NdLa3Te4Cl4 in Pmm2 | DFT-HSE06 (remark: doubtful: it includes the strain energy of another functional's geometry) | relative energy vs. I4mm ordering -0.455 meV per atom
Zr4Si4Te2SeS in Imm2 | DFT-r2SCAN (remark: doubtful: it includes the strain energy of another functional's geometry) | relative energy vs. I4mm ordering 16.66 meV per atom